{"formula": "ordered Hf0.5Zr0.5O2", "sg": "Pc, #7", "case": "Al(Hf)–Al(Hf), polar orthorhombic phase, Hf and Zr in alternate (001) planes, charge -1, spin 1/2, about C1 symmetry, nucleus: Zr with 7 O at 2.05 to 2.35 Å, 3.52 Å from the atom with the most spin", "xc": "r2SCAN on HSE06 geometries", "remark": "this charge is never the stable one", "e²qQ/h (⁹¹Zr) [MHz]": -26.4, "spin-up minus spin-down electron count in the atom's Voronoi cell [electrons]": -0.001}
{"formula": "monoclinic ZrO2", "sg": "P2_1/c, #14", "case": "F(i)–Cl(O), charge -1, spin 1/2, on the O site with 3 Zr at a mean 2.09 Å, about C1 symmetry, nucleus: Zr with 7 O at 2.06 to 2.28 Å, 3.16 Å from the atom with the most spin", "xc": "DD-PBE0 on HSE06 geometries", "remark": "not checked against measurements", "e²qQ/h (⁹¹Zr) [MHz]": -9.99}